formula  space group  case  theory  remark  result  experiment
In3GaAs2Sb2  R3m  ε_[11-20] = +1%, uniaxial  PBE  -  c-axis lattice parameter 43.69 angstrom; calculated density 5.309 g/cm3; average distance from each atom to its closest neighbor 2.690 angstrom; shortest Ga–neighbor distance in the first coordination shell 2.687 angstrom; largest Ga–ligand distance in the first coordination shell 2.728 angstrom; average transverse strain -0.273 %  -
tetragonal caesium superoxide  -  (001) biaxial strain, ε = +1%  r2SCAN  -  DOS near EF (about ±0.2 eV) 2.307 states/eV per atom; Fermi-surface average of vF 0.924 10⁵ m/s; ΔE vs. the undeformed cell 0.789 meV/atom; average in-plane normal stress (+ tensile, − compressive) 0.540 GPa  -
Ga4As3Bi  Pmm2  at 6 gigapascals  PBEsol  -  DOS near EF (about ±0.2 eV) 0.013 states/eV per atom  -
Ru2Mo  P-3m1  -  rSCAN  -  DOS near EF (about ±0.2 eV) 0.923 states/eV per atom; Fermi-surface average of vF 4.111 10⁵ m/s  -
In2PN  R3m  -  PBE+D3  -  DOS near EF (about ±0.2 eV) 0.119 states/eV per atom  -
potassium lanthanum zirconium selenide KLaZr2Se6  P4/mmm  at 3 gigapascals  r2SCAN  -  volume per atom 27.2 A^3/atom  -
vanadium niobium carbide V2Nb4C3  P-3m1  -  PET-OMat-S (machine-learned potential)  -  ΔEf -0.46 eV atom⁻¹  -
CuInPI  I2_12_12_1  (100) biaxial strain, ε = -1.5%  LDA  -  ΔE vs. the undeformed cell 1.969 meV/atom; average in-plane normal stress (+ tensile, − compressive) -0.833 GPa  -
inverse perovskite Sc3AlC  -  -  PBEsol  -  compression modulus 106 GPa  -
MnCoPd3Cu3  P-4m2  -  SevenNet-l3i5 (machine-learned potential)  -  compression modulus 145 GPa  -
hafnium titanium oxide HfTi3O8  Cmmm  (001) biaxial strain, ε = +0.5%  SevenNet-l3i5 (machine-learned potential)  -  ΔE vs. the undeformed cell 0.562 meV/atom; average in-plane normal stress (+ tensile, − compressive) 1.594 GPa  -
ReO3-type ferric fluoride  Pm-3m  -  HSEsol  -  net magnetization 1.25 Bohr magnetons per atom  -
Ga4Al2N3P3  Cm  -  PBEsol  -  volume per atom 15.2 A^3/atom  -
CoRuAl2 intermetallic  P4/mmm  -  PBE  doubtful  Fermi-surface average of vF 3.664 10⁵ m/s  -
CdHgS2  P3m1  -  HSE06@PBE  -  calculated VBM–CBM gap 1.02 eV  -
LuYPCl  R3m  -  LAK  -  DOS near EF (about ±0.2 eV) 0.325 states/eV per atom; Fermi-surface average of vF 5.577 10⁵ m/s  -
indium scandium nitride InScN2  P3m1  P3m1 chemical order, 25% hetero-pairs  LDA  -  volume per atom 14.1 A^3/atom  -
zirconium tin nitride Zr3Sn3N8  R-3m  -  PBEsol  -  compression modulus 194 GPa  -
Al5P2As2Sb  I-4m2  -  PBEsol  -  isotropic shear modulus μ (Hill approximation) 38.70 GPa; VRH Young's modulus 98.66 GPa; stiffness matrix element C11 133.6 GPa; stiffness matrix element C12 31.09 GPa; stiffness matrix element C13 55.21 GPa  -
AlBAs2  -  sheet, keeping the AlBP2 lattice  PBE+D3(BJ)  -  conduction band minimum below the vacuum level 3.33 eV  -
NiAgCu2 intermetallic  R-3m  -  EAM (force field)  without LO-TO splitting  maximum zone-center phonon frequency (no LO-TO splitting) 262 cm-1  -
Rb2YTe2F  Cmmm  -  PBE  -  ΔEf -1.69 eV atom⁻¹  -
magnesium aluminum oxide Mg3Al2O6  R3m  (0001) biaxial strain, ε = -0.8%  r2SCAN+D4  -  average electron effective mass 0.37 mₑ  -
Mg6N2PSb  P4/mmm  -  PBEsol  -  stiffness matrix element C13 47.41 GPa; stiffness matrix element C33 170.8 GPa; stiffness matrix element C44 76.44 GPa  -
FeB (iron monoboride)  Cmcm  -  WC  -  net magnetization 0.66 Bohr magnetons per atom  FeB (Pnma): saturation moment per atom = 0.56 μB (extrapolated to 0 K)
BiGa2N3  P3m1  -  r2SCAN  -  ΔEf 0.04 eV atom⁻¹  -
ScAlB2N4  P1  P1 order with 67% unlike pairs  r2SCAN  doubtful: it includes the strain energy of another functional's geometry  energy relative to the Pm ordering -294.0 meV/atom  -
wurtzite SiGe  P6_3mc  -  GFN1-xTB (tight binding)  -  volume per atom 23.2 A^3/atom  -
Ni4CuAl5  P4/m  -  r2SCAN  -  ΔEf -0.62 eV atom⁻¹  -
Pt  Fm-3m  -  PBEsol  -  DOS near EF (about ±0.2 eV) 1.713 states/eV per atom; Fermi-surface average of vF 4.503 10⁵ m/s  -
TiCr2Si6  C222  -  WC  -  DOS near EF (about ±0.2 eV) 0.564 states/eV per atom  -
indium gallium scandium nitride InGa2ScN4  P3m1  -  PBEsol  -  min. optical phonon freq. at Γ (imag. as negative) 76.22 cm-1  -